First-principles data

formula, space group, system, functional, remark, result
C4TaTiV2, "P2/c, No. 13", "chromium atom occupying a vanadium lattice site (site 2 of 2), with 25% chromium", r²SCAN, -, density of states within about 0.4 eV of the Fermi energy 0.383 states/eV per atom; spin polarisation near the Fermi level 1.06 %; net μ_spin per cell 1.867 μB; maximum local spin moment 1.893 μB
L12 Pd3Pt, "Pm-3m, No. 221", "neutral palladium-site vacancy, supercell size: 32 atoms", GGA-PBE, doubtful, density of states within about 0.4 eV of the Fermi energy 1.583 states/eV per atom